The (311) face of purple gold (AuAl2) (9.1 Å film) was studied in DFT-HSE06, where its density of states N(E) averaged over approximately EF ± 0.2 eV equals 0.397 states/eV per atom. Within r2SCAN+rVV10, MgCoO3 (R-3) is found to have a net spin moment of 0.20 Bohr magnetons per atom. The (001) face of Au5Ag6Cu (Immm) (6.0 Å film) was studied in vdW-DF2 (remark: doubtful), where its density of states N(E) averaged over approximately EF ± 0.2 eV equals 0.357 states/eV per atom. Within PET-OMat-S (machine-learned potential), Co2Cu5 (C2/m) is found to have a cell volume per atom of 11.5 Å^3/atom. Within DFT-r2SCAN, the (110) face of CaY8 (I4/mmm) (7.5 Å film) is found to have a density of states N(E) averaged over approximately EF ± 0.2 eV of 2.171 states/eV per atom. Within DFT-HSE06, a neutral carbon interstitial in Co3Ni4Al7 (Pm) (28-atom cell, from the pure elements) (remark: doubtful: it includes the strain energy of another functional's geometry) is found to have a ΔEf of 3.12 eV. TiVMn2S8 (P-1) was studied in PBEsol+DMFT, where its long-time d-shell moment in the paramagnet (maximum over sites) equals 2.934 μ_B and its largest equal-time local magnetic moment of any d shell equals 3.204 μ_B. Within optB88-vdW, the (100) surface of Ru4Rh5 (I4/mmm) (8.0 Å film) (remark: doubtful: it includes the strain energy of another functional's geometry) is found to have a surface energy γ of 2.81 J m-2. Neutral phosphorus on the gallium site in InGaAlP3 (P2_1) (24-atom cell, from the pure elements) was studied in MACE-MPA-0+D3(BJ) (machine-learned potential), where its ΔEf equals 1.83 eV. Within DFT-r2SCAN, Ba5ZnCd5 (Amm2) is found to have a Cd–neighbour distance averaged over the 3 closest atoms of 3.050 angstrom. Ti2TaNbC4 (Pmm2) was studied in DFT-HSE06, where its density of states N(E) averaged over approximately EF ± 0.4 eV equals 0.240 states/eV per atom. Within PET-MAD-S 1.6 (machine-learned potential), the (10-10) face of Mg3Y3Pd2Au (P-62m) (6.4 Å film) is found to have a surface energy γ of 1.27 J m-2. Within r2SCAN+D3(BJ), arsenic incorporated on the sulfur sublattice (site 1 of 2) in GaSH (P1) (1 in 8) is found to have a total magnetization of the cell of 1 μ_B and a highest spin magnetic moment among all atomic sites of 0.249 μ_B. A neutral copper monovacancy in MoCuAl4 (I4/mmm) (24-atom cell, from the pure elements) was studied in DFT-HSE06 (remark: doubtful: it includes the strain energy of another functional's geometry), where its ΔEf equals 1.17 eV. Within DFT-r2SCAN, scandium incorporated on the niobium sublattice (next to 2 Al, 6 Mo and 6 Nb) in Nb6Mo5Al (C2/m) (1 in 12) is found to have a substitution energy E_sub of 0.61 eV. Within SCAN, Sc2Al (P6_3/mmc) is found to have a density of states N(E) averaged over approximately EF ± 0.4 eV of 1.057 states/eV per atom.